Calculated properties

When a nanosheet of TaNI (P3m1) (layer count 2) is calculated with PBE+D3(BJ), the cleavage energy E$_{cl}$ is 0.60 J m⁻².